According to optB86b-vdW, a 5-layer stack of InSe in AbbA CaaC BccB CaaC AbbA stacking (stacking listed bottom to top, anions in uppercase) (remark: not checked against measurements; sensitive to the choice of valence shells) has a van der Waals gap between the facing atomic planes of layers 1 and 2 from the bottom of 3.015 angstrom, a van der Waals gap between the facing atomic planes of layers 2 and 3 from the bottom of 3.012 angstrom, a van der Waals gap between the facing atomic planes of layers 3 and 4 from the bottom of 3.012 angstrom and a van der Waals gap between the facing atomic planes of layers 4 and 5 from the bottom of 3.015 angstrom.